With r2SCAN, we obtain for the C-Mg pair (C_O–Mg_Ga) in monoclinic Ga2O3 (ground-state structure at each charge state q) (remark: the pair may not be bound; the supercell may bias an open shell's anisotropy; not checked against measurements) a formation energy shift per percent of tensile biaxial (001) strain, q = -2, at E_F = E_V of -221 meV/% and a ∂E_form/∂ε for [100] uniaxial loading with free lateral relaxation, tensile strain positive, charge -2, Fermi energy at the VBM of -70 meV/%.
Calculations on a stack of α-In2Se3 (fourfold side down), α-In2Se3 (fourfold side down) and α-In2Se3 (fourfold side up) (bottom to top) in AbBcA BaAcB AcBbA stacking (atomic planes listed from the bottom, A/B/C for anions and a/b/c for cations) with optB86b-vdW (remark: not checked against measurements; rough, as the gap is nearly or fully closed) yield a per-interface interlayer cohesive energy of 20.36 meV/Å², an out-of-plane potential difference (top minus bottom, in vacuum) of -653.3 mV and an out-of-plane 2D polarisation (positive upwards) of -5.784 pC/m.
With LAK on r2SCAN geometries, we obtain for an H atom (neighbours Zn at 1.78 Å (which has 4 O), In at 1.79 Å (4 O); nearest O at 2.44 and 2.59 Å) at an O vacancy holding two H (charge 0; as two H on metals; the missing O was bonded to 2 In and 2 Zn; nearest metals Zn at 1.9 Å, In at 2.2 Å, Zn at 2.5 Å, In at 2.5 Å and Zn at 3.0 Å) in amorphous oxide with a metal composition of In:Ga:Zn = 3:1:1 (remark: such values missed their lab check, which had only other elements; a learned potential made the glass) a NQCC C_Q for ²H of 0.060 MHz and an asymmetry parameter of the nuclear quadrupole interaction of 0.41.
With LAK on r2SCAN geometries, we obtain for an H atom (of a hydroxyl; nearest O at 1.000 and 1.62 Å; its O has Zn at 2.03 Å (which has 5 O), In at 2.18 Å (6 O), In at 2.36 Å (6 O)) at interstitial H (charge -1; as a hydroxyl; nearest metals Zn at 2.5 Å, In at 2.6 Å, In at 2.8 Å, In at 2.9 Å and In at 2.9 Å) in non-crystalline In-Zn oxide of metal composition In:Zn = 5:1 (remark: such values missed their lab check, which had only other elements; a learned potential made the glass; it may ionize in a larger cell; metals trap two of the electrons, and in HSE06 such forms are almost never as stable as charge +1; includes a lasting rearrangement of the glass) a NQCC C_Q for ²H of 0.188 MHz and an asymmetry parameter of the nuclear quadrupole interaction of 0.02.
With RPBE, we obtain for Mo5 cluster on Mo(110) (adsorbed without reacting with the surface) (remark: the same calculation in r2SCAN+rVV10 missed its lab check) an energy of the heaped or upright form less the flat-lying form of 1.51 eV.
With HSE06 on r2SCAN+rVV10 geometries, we obtain for boron-doped Hf0.5Zr0.5O2, antipolar orthorhombic phase (Pbca), 12.5% of cation sites doped, 3.12% of oxygen sites vacant as compensation (zero external stress, random alloy modelled by one Hf14Zr14B4O62 SQS) (remark: not checked against measurements) an offset of the highest occupied level from that of the polar Pca2_1 phase, aligned at the anions of -0.07 eV and a conduction band edge relative to that of the polar Pca21 phase, with levels aligned at the anions of -0.01 eV.
Calculations on a cluster of 5 Ti atoms on graphene (adsorbed without reacting with the surface) with rev-vdW-DF2 (remark: the same calculation in r2SCAN+rVV10 missed its lab check) yield an energy of the heaped or upright form less the flat-lying form of -0.67 eV.
With transition-state theory on optB88-vdW//r2SCAN+rVV10, we obtain for the reaction Hf(OtBu)4 → C16H35HfO4* + H* (by C-H scission; Hf(OtBu)4 = tetrakis(tert-butoxo)hafnium) at a full inhibitor layer of bis(dimethylamino)dimethylsilane (bound by SiMe2(NMe2)2 → SiC4H12N* + C2H6N*; 1.3 per nm²), less one molecule per cell, on W(110) (clean surface) (1.48 nm² supercell, gas pressure 10 Pa) (remark: not checked against measurements; crowded by its periodic images; with estimated vibrations) an activation energy for reaction out of the adsorbed state from the Arrhenius equation at 250 °C of 0.87 eV and a common logarithm of the forward reaction rate coefficient (per second, from the adsorbed state) at 250 °C of 4.7.
Calculations on Mg-substituted perovskite BaTiO3 (1 Mg on Ba sites per 8 formula units) (P4mm, cell relaxed at zero pressure, pseudocubic frame with a ≤ b ≤ c) with PBEsol (remark: not checked against measurements; the cell is polar, so this may be a frozen ferroelectric's response; includes local shifts around the defects) yield an ionic polarization calculated from formal charges of 37.3 μC cm⁻².
Calculations on P on Sb's site in zinc-blende GaSb (F-43m) (with the pure elements as reservoirs) with r2SCAN+rVV10 with HSE06 band edges (remark: an unsure finite-size correction; not checked against measurements) yield a defect formation energy with E_F halfway between the VBM and CBM of -0.19 eV and a stable charge state q at midgap E_F of 0.00 e.
With r2SCAN with HSE06 band edges, we obtain for interstitial Cl (Cl_i) in rhombohedral AlF3 (optimal growth conditions for doping, Cl at -1.2 eV on a chemical-potential scale where the pure element is 0) (remark: a lower state may be missing; the guest may have taken a host atom's site; not checked against measurements) a charge-state -1 formation energy (E_F at the VB maximum) of 11.23 eV.
With HSE06, we obtain for interstitial B in MgAl2O4 spinel (Fd-3m) (remark: a lower state may be missing; the host's gap may be too narrow; this method missed its lab check) a (3+/1+) level relative to the valence band maximum of 4.52 eV, a (3+/1+) level's depth below the conduction band minimum of 2.66 eV, a (1+/0) level relative to the valence band maximum of 5.28 eV, a (1+/0) level's depth below the conduction band minimum of 1.90 eV, a (0/1−) level relative to the valence band maximum of 5.83 eV and a (0/1−) level's depth below the conduction band minimum of 1.36 eV.
With HSE06 ΔSCF on r2SCAN geometries, we obtain for a Ga atom (neighbours O at 1.83, 1.84, 1.86 and 1.92 Å; nearest metal Zn at 2.95 Å; 2.43 Å from the defect) at interstitial H (charge +1; as a hydroxyl; nearest metals Ga at 2.4 Å, Zn at 2.5 Å, Ga at 2.7 Å, Ga at 2.8 Å and Zn at 2.8 Å) in non-crystalline Ga-Zn oxide of metal composition Ga:Zn = 2:1 (remark: not checked against measurements; a learned potential made the glass; without the cell's charged background, about 0.2 eV higher per unit of positive charge) a Ga 2p XPS binding energy shift vs. the mean over Ga atoms in the defect-free film of 0.65 eV.
Calculations on the gas-phase reaction CH3NCH2 → CH2N + CH3 with rev-vdW-DF2//PBE0-D3(BJ) yield a ΔH_r(T = 298 K) of 307.0 kJ mol⁻¹.
With transition-state theory on rev-vdW-DF2//r2SCAN+rVV10, we obtain for the reaction Br* + H* → HBr(g) (recombinative desorption) at two neighbouring top atoms (Si-Br and Ge-H) on otherwise hydrogen-terminated Si(111) surface (1.15 nm² supercell) (remark: r2SCAN+rVV10 missed its lab check on barriers; a state with two lone dangling bonds may have a lower, spin-polarized form; the products lie above the transition state; the saddle may be that of another motion) a log10 k (k in s⁻¹) at 400 °C of -3.7, a log10 k (k in s⁻¹) at 600 °C of 0.4, a log10 k (k in s⁻¹) at 800 °C of 3.0 and a log10 k (k in s⁻¹) at 1000 °C of 4.7.
With HISS, we obtain for a stack of SiO2 on Si3N4 (model 2) (interface-2) (remark: one small model of the interface; the same calculation in HSE06 missed its lab check) a height of the valence band edge of amorphous Si3N4 above that of amorphous SiO2 of 2.86 eV and a conduction-band discontinuity ΔE_c, amorphous SiO2 minus amorphous Si3N4 of 0.41 eV.
Calculations on pentakis(dimethylamido)tantalum adsorbed on O-terminated TiN(111) with 1 ML O on the sites of the next N layer and H on 1/3 of the O atoms (surface cell area 0.93 nm²) with r2SCAN+rVV10 yield a shortest adsorbate–surface N–H distance (N of the adsorbate, H of the surface) of 1.96 angstrom and a net Bader charge on the adsorbed molecule of 0.07 e.
With B2GP-PLYP-D3(BJ)//ωB97X-D3(BJ), we obtain for the gas-phase dissociative ionization e⁻ + acnac → CH3CCHC(O)CH3 + NMe⁺ (rearranged) + 2 e⁻ (parent molecule: the neutral radical of the 4-methylamino-3-penten-2-onato ligand) (remark: not checked against measurements) a thermochemical threshold E_th(0 K) of 11.53 eV.
Calculations on 4-layer WSe2 with AbA CaC AbA BcB stacking (atomic planes listed from the bottom, A/B/C for anions and a/b/c for cations) with HSE06 on r2SCAN+rVV10 geometries (remark: not checked against measurements) yield a calculated bandgap of 1.69 eV.
With PBEsol on r2SCAN+rVV10 geometries, we obtain for a vacuum-separated Hf0.5Zr0.5O2 (001) slab containing 6 cation planes and constructed from the non-centrosymmetric orthorhombic structure (space group Pca2_1) (polar axis c, Hf and Zr in alternate planes, 1×2 cell, with 2 × (OH⁻ added on the positive face and H⁺ added on the negative face), doped with 2 La for Hf and 1 O vacancy per 53 Å² cell, dopants in the outermost cation layer at the polarization's negative face) (remark: not checked against measurements; sensitive to the arrangement of H) a change in vacuum-level offset upon doping (positive-polarization face minus negative-polarization face) of 0.34 eV.
With optB88-vdW//rev-vdW-DF2, we obtain for the reaction Ru(dmbd)(CO)3(g) + 4 chd(g) → Ru(s) + 2/3 dmbd(g) + 14/3 C6H6(g) + 1/3 CH3CCH(g) + 3 H2O(g) (chd: 1,3-cyclohexadiene, dmbd: 2,3-dimethylbutadiene) (remark: this method missed its lab check, putting depositions too far uphill) a ΔE_rxn (electronic) of -2.16 eV, a Δ_rG at 200 °C, p_i = 1 bar for every gas of -4.46 eV, a Δ_rG at 300 °C, p_i = 1 bar for every gas of -4.90 eV and a Δ_rG at 400 °C, p_i = 1 bar for every gas of -5.35 eV.
Calculations on Rh(acac)(CO)2 adsorbed on Rh(111) precovered with 1.3 acac per nm² (1.57 nm² cell, acac: acetylacetonate) with rev-vdW-DF2 (remark: this method missed its lab check on clean surfaces) yield an adsorption energy, with more negative values meaning stronger binding of -3.21 eV and a ΔE_ads relative to the clean surface (positive = weaker adsorption) of 0.07 eV.
With PBEsol on r2SCAN+rVV10 geometries, we obtain for a zero-bias (short-circuit) capacitor with W(110) contacts on both faces of a P42/nmc Hf0.5Zr0.5O2(100) layer (8 cation planes thick, ordered alloy, clamped to the polar phase's lattice, pseudocubic indices, fourfold axis in the plane along the polar phase's long axis, bcc W strained to fit the film, abrupt single-domain model) (remark: not checked against measurements) an out-of-plane electric field strength in the film of 0.1 MV/cm.
With r2SCAN+rVV10//PBE0-D3(BJ), we obtain for the gas-phase reaction Al(CH3CH(CH2)CH3)2(CH3) → Al(CH3CH(CH2)CH3)(CH3)2 + CH3CHCH2 (remark: the same calculation in ωB97M-V missed its lab check on main-group barriers) an enthalpy of activation at 298 K for a single step of 126.5 kJ mol⁻¹.